Calculated properties

compound  system  method  remark  result
diamond-cubic Ge (Fd-3m) with 3.12% of its atoms replaced by Sn (1.4×10²¹ cm⁻³)  neutral dopants in a periodic supercell, undoped r2SCAN lattice parameters, without SOC, CBM taken at L  TASK on r²SCAN geometries  not checked against measurements  shift of the lowest split CBM level upon doping -0.012 eV; fraction of conduction-band-edge spectral weight in the lowest of the split levels 73 %; ΔE of the second-lowest split CBM level (doped minus undoped) 0.187 eV; unfolded spectral weight of the second-lowest component of the split conduction band minimum 23 %
4H-SiC (P63mc) doped with germanium to 3.0×10²¹ cm⁻³ (6.25% of the carbon sites)  periodic supercell, dopant charge state q = 0, h site next to 4 Si, undoped r2SCAN cell parameters, site point group 3m, SOC not included  HSE06 on r²SCAN geometries  not checked against measurements; another form is close in energy, and other methods may prefer it  shift of the lowest split CBM level upon doping -0.482 eV; fraction of conduction-band-edge spectral weight in the lowest of the split levels 22 %; ΔE of the second-lowest split CBM level (doped minus undoped) -0.122 eV; unfolded spectral weight of the second-lowest component of the split conduction band minimum 8 %; dopant-induced energy shift of the third-lowest level arising from conduction-band-edge splitting 0.112 eV; spectral weight of the third-lowest level into which the conduction band edge splits 62 %
4H-SiC (space group P6₃mc) with 1.56% of the C atoms replaced by B (7.6×10²⁰ cm⁻³)  ordered array of neutral impurities on quasi-cubic (k) sites, 4 nearest-neighbor Si, pure host's r2SCAN lattice, local symmetry 3m, spin-orbit coupling neglected  LAK on r²SCAN geometries  not checked against measurements; another form is close in energy, and other methods may prefer it; its carriers are neither clearly free nor bound  change in energy on doping of the lowest minority-spin level arising from the splitting of the conduction band edge 0.020 eV; spectral weight carried by the lowest level split from the bottom of the conduction band, for minority spin 65 %; doping-induced conduction-band-edge shift ΔEc for the second-lowest split component (minority spin) 0.086 eV; spectral weight of the second-lowest minority-spin level derived from the conduction-band edge 30 %
heavily doped Ge (Fd-3m) with Te substituting for 0.781% of the host atoms (3.4×10²⁰ cm⁻³)  neutral dopants in a periodic supercell, undoped r2SCAN lattice parameters, without SOC, CBM taken at L  HSE06 on r²SCAN geometries  not checked against measurements; dopant states pin the Fermi level, so the carrier count is an estimate  shift of the lowest split CBM level upon doping -0.364 eV; fraction of conduction-band-edge spectral weight in the lowest of the split levels 15 %; ΔE of the second-lowest split CBM level (doped minus undoped) -0.058 eV; unfolded spectral weight of the second-lowest component of the split conduction band minimum 74 %; dopant-induced energy shift of the third-lowest level arising from conduction-band-edge splitting 0.229 eV; spectral weight of the third-lowest level into which the conduction band edge splits 7 %
3C-SiC (F-43m) with In on 6.25% of the C sites (3.0×10²¹ cm⁻³)  periodic array of neutral dopants, at the undoped r2SCAN lattice, no spin-orbit coupling  LAK on r²SCAN geometries  not checked against measurements; the conduction band edge is ill-defined  shift of the lowest split CBM level upon doping -0.820 eV; fraction of conduction-band-edge spectral weight in the lowest of the split levels 26 %; ΔE of the second-lowest split CBM level (doped minus undoped) 0.323 eV; unfolded spectral weight of the second-lowest component of the split conduction band minimum 63 %
3C-SiC (space group F-43m) with 1.56% of the C atoms replaced by P (7.6×10²⁰ cm⁻³)  periodically doped with neutral impurities, r2SCAN cell parameters from before doping, excluding SOC  TASK on r²SCAN geometries  not checked against measurements  shift of the lowest split CBM level upon doping -0.209 eV; fraction of conduction-band-edge spectral weight in the lowest of the split levels 33 %; ΔE of the second-lowest split CBM level (doped minus undoped) -0.018 eV; unfolded spectral weight of the second-lowest component of the split conduction band minimum 67 %
4H-SiC (P63mc) with Bi on 2.08% of the Si sites (1.0×10²¹ cm⁻³)  periodic array of neutral dopants, site beside 4 C (quasi-cubic), at the undoped r2SCAN lattice, site symmetry 3m, no spin-orbit coupling  DFT (r2SCAN)  not checked against measurements; another form is close in energy, and other methods may prefer it; its carriers are neither clearly free nor bound  lowest majority-spin CBM sublevel shift (doped minus undoped) -0.546 eV; spectral weight of the lowest sublevel of the split conduction band edge (majority spin) 11 %; doping-induced shift of the second-lowest sublevel of the split conduction band edge (majority spin) -0.063 eV; spectral weight of the second-lowest level into which the conduction band edge splits (majority spin) 65 %; shift on doping of the third-lowest level into which the conduction band edge splits (majority spin) 0.050 eV; spectral weight of the third-lowest level into which the conduction band edge splits (majority spin) 18 %
F-43m InP containing 6.1×10²⁰ cm⁻³ of Ge_In defects (3.12% of In sites)  non-SOC calculation, ordered array of charge-neutral dopants, undoped r2SCAN+rVV10 cell parameters  LAK on r²SCAN geometries  not checked against measurements; its carriers are neither clearly free nor bound; the conduction band edge is ill-defined  lowest majority-spin CBM sublevel shift (doped minus undoped) -0.367 eV; spectral weight of the lowest sublevel of the split conduction band edge (majority spin) 53 %; doping-induced shift of the second-lowest sublevel of the split conduction band edge (majority spin) 0.237 eV; spectral weight of the second-lowest level into which the conduction band edge splits (majority spin) 45 %